bare a-Al2O3 surface, Si atom (bonded to N and 3 C) of intact adsorbed SiMe3(NMe2), adsorbed at a surface density of 0.90 × 10¹⁴ per cm² | r2SCAN on r2SCAN+rVV10 geometries (remark: one small patch, and a learned potential made the glass; at best metastable, as a reacted form is lower) | ground-state QTAIM charge of Si: 2.83 e | QTAIM charge of Si in the presence of the core hole, including the hole's charge: 2.01 e | increase in the adsorbate's Bader electron population with the core hole (an overestimate of the charge transfer): 0.07
amorphous In-Ga-Zn oxide (In:Ga:Zn = 1:2:1), O atom (of a hydroxyl; neighbours Ga at 1.89 Å (which has 5 O), Zn at 2.00 Å (4 O); H at 0.976 Å; 0.98 Å from the defect) at interstitial H (charge +1; as a hydroxyl; nearest metals Ga at 2.4 Å, Zn at 2.6 Å, Ga at 2.7 Å, Ga at 3.3 Å and In at 3.4 Å) | r2SCAN with half a core hole (remark: such values missed their lab check; a learned potential made the glass) | oxygen K-edge absorption threshold shift ΔE relative to the same atom in the absence of the defect: 3.00 eV | shift of the intensity-weighted mean energy of the O K-edge absorption vs. the same atom with the defect absent: 1.57 eV
zirconium nitride in Fm-3m, cubic, He trapped at a vacancy of Zr, He coordinated by 6 N | DFT-r2SCAN (remark: not checked against measurements) | ZPE-uncorrected E_bind(He_i–vacancy) with attraction taken as positive: 3.34 eV | E_bind(He_i–vacancy) incl. ZPE (attraction positive): 3.39 eV
purple plague in Fm-3m, cubic, Ar trapped at a vacancy of Al | DFT-r2SCAN (remark: not checked against measurements) | common logarithm of the vacancy content per matrix atom that puts half of the Ar in Ar–vacancy complexes at 100 °C: -39.7 | common logarithm of the vacancy content per matrix atom that puts half of the Ar in Ar–vacancy complexes at 400 °C: -22.0 | common logarithm of the vacancy content per matrix atom that puts half of the Ar in Ar–vacancy complexes at 800 °C: -13.8
non-crystalline In–Ga–Zn oxide with [In]:[Ga]:[Zn] = 3:1:2, O atom (bonded to 1 In, 1 Ga and 1 Zn; 2.95 Å from the defect) at an O vacancy (charge 0; the missing O was bonded to 3 In and 1 Ga; nearest metals In at 1.5 Å, Ga at 1.8 Å, In at 2.3 Å, In at 2.4 Å and Zn at 3.0 Å) | DFT-r2SCAN (remark: such values missed their lab check; a learned potential made the glass; it may ionize in a larger cell) | ¹⁷O quadrupole coupling C_Q (eQV_zz/h): 5.90 MHz | η (EFG): 0.23
a-In-Zn-O (cation ratio In:Zn = 1:3), Zn atom (bonded to 4 O; 2.46 Å from the defect) at interstitial H (charge +1; as a hydroxyl; nearest metals Zn at 2.3 Å, Zn at 2.5 Å, Zn at 2.5 Å, Zn at 2.5 Å and In at 2.6 Å) | LAK on r2SCAN geometries (remark: such values missed their lab check; a learned potential made the glass) | ⁶⁷Zn quadrupole coupling C_Q (eQV_zz/h): 52.3 MHz
bimolecular oxidative-addition reaction between RuH2(PF3)3(g) and N2H4(g) producing RuH2(NH2)2(PF3)3(g) | ωB97X-D3(BJ) (remark: a species has a lower, rearranged form; a species is a high-lying quintet, not what would really form) | q(Ru) (Hirshfeld, product): 0.07 e
rocksalt-structured GaN with substitutional Cr at a cation fraction of 25%, stress-free, Ga36Cr12N48 SQS supercell, one configuration | HSE06 on r2SCAN+rVV10 geometries (remark: not checked against measurements; an electronic state is unsure) | valence band top measured from that of the wurtzite phase, using anion alignment: -1.63 eV | ΔCBM vs. wurtzite, anion alignment: -0.22 eV
the reaction CH3CH(CH3)OH* → CH3C(CH3)OH* + H* on Ru(0001) precovered with 2.9 tmm per nm², 1.02 nm² cell, tmm: trimethylenemethane | r2SCAN+rVV10//rev-vdW-DF2 (remark: the same calculation in rev-vdW-DF2 missed its lab check on clean surfaces' barriers) | forward activation barrier from the adsorbed reactant: 1.13 eV | transition-state energy referenced to the vapour-phase reactant: 0.73 eV
α-molybdenum ditelluride, Ni_i | DFT-HSE06 (remark: a lower state may be missing; less sure for a partly filled d or f shell; this method missed its lab check) | trap level E_t − E_v (0/1+): 0.49 eV | trap depth E_c − E_t (0/1+): 0.71 eV
bond scission of adsorbed CHCCCHO that gives CHCCCH* and O* on iridium (100) | harmonic transition-state theory on r2SCAN+rVV10//rev-vdW-DF2 (remark: the same calculation in rev-vdW-DF2 missed its lab check on barriers) | log10 k_fwd (s⁻¹) at 200 °C: 1.2 | log10 k_fwd (s⁻¹) at 300 °C: 3.2 | log10 k_fwd (s⁻¹) at 400 °C: 4.7 | log10(k_rev/s⁻¹) at 300 °C, per site at unit coverages: -0.6
Si(100)-(2×1):H with one H per dimer atom, etch step (*Si)2(*SiH)SiBr + Br2(g) → (*Si)2SiBr2 + *SiHBr (Br2 breaking the Si-Si dimer bond), 1.18 nm² slab model | rev-vdW-DF2//r2SCAN+rVV10 (remark: not checked against measurements) | adsorption energy ΔE_ads of the unreacted species (more negative = more strongly bound): -0.43 eV
β-Si3N4(0001) surface terminated with 6.0 F and 6.0 NH per nm², ligand transfer F* + SOCl2 → Cl* + SOFCl, which hands Cl to a top Si atom (originally bonded to 3 N and 1 F), A = 1.50 nm² per surface cell | rev-vdW-DF2//r2SCAN+rVV10 (remark: r2SCAN+rVV10 missed its lab check on barriers; a lower path may exist) | E_a from the adsorbed state: 2.61 eV | E_TS − E_separated reactants: 2.23 eV | reverse barrier height referenced to the adsorbed products: 1.85 eV | largest cumulative energy rise from any state to a later one on the reaction and desorption pathway: 2.61 eV
Ta4N3 in I4/mmm, tetragonal, Si_i, vacancy-ordered rock-salt structure | DFT-r2SCAN (remark: not checked against measurements; the ideal crystal is unstable in this method) | dissolution energy of Si, referenced to bulk Si: 3.91 eV
clean (111) surface of platinum, band of the Pt-O stretch of O bonded to Pt and Ru (mixed with the symmetric Pt-O stretch of O bonded to three Pt; 2 modes per cell) at the reacting site after the step RuO4 → RuO3* + O*, A_cell = 1.1 nm² | rev-vdW-DF2 (remark: such values missed their lab check in r2SCAN+rVV10; the product may have lower forms) | mean harmonic wavenumber weighted by IR intensity: 417 cm⁻¹
wet-etch step in which aqueous OH⁻ breaks the Ta-O bond of the Ta2O5 cluster model TaO(OH)2-OTaO(OH)2, cluster-continuum, 1 added explicit waters, etchant at 1 M, hydrolysis path | PBE0-D3(BJ)/SMD//B3LYP-D4 (remark: this method missed its lab check; the metal has fewer neighbors than in many solids, so may react far more easily than its film; the metal may hold too few waters; with so few waters the barrier may be far off; ωB97M-V's barriers on metals are below measured ones; forms with a further bridge, which can be much lower, were left out) | ΔG‡(25 °C, largest rise from reactants or any earlier minimum): 39.4 kJ/mol | log10 of the Eyring rate constant per bond (s⁻¹) at 25 °C and 1 M etchant: 5.9